Computed values

At the DFT-PBEsol level, TlInS2-II (R-3m) shows a lowest zone-centre optic mode frequency (negative when imaginary) of 46.22 cm⁻¹.
According to SevenNet-l3i5 (machine-learned potential), Ta3NbC4 (Pm-3m) (biaxially strained by +1.6% in the (001) plane) has a lowest zone-centre optic mode frequency (negative when imaginary) of 73.33 cm⁻¹.
At the EAM (force field) level, Fe3Pd (P-3m1) shows a lowest zone-centre optic mode frequency (negative when imaginary) of 19.40 cm⁻¹.
According to DFT-r2SCAN, a sheet of GaSb has a lowest zone-centre optic mode frequency (negative when imaginary) of 51.60 cm⁻¹.
At the DFT-PBE level, Ag2AlGaSe4 (I-4) shows a lowest zone-centre optic mode frequency (negative when imaginary) of 27.56 cm⁻¹.
According to PET-OMat-S (machine-learned potential), Ba3Hg3As2P (P-6) has a lowest zone-centre optic mode frequency (negative when imaginary) of -75.70 cm⁻¹.
According to r²SCAN+rVV10, Ti2CS2 (I4/mmm) has a lowest zone-centre optic mode frequency (negative when imaginary) of 159.2 cm⁻¹.
According to PET-OMat-S (machine-learned potential), Li4AgInGe2 (R-3m) has a lowest zone-centre optic mode frequency (negative when imaginary) of 50.93 cm⁻¹.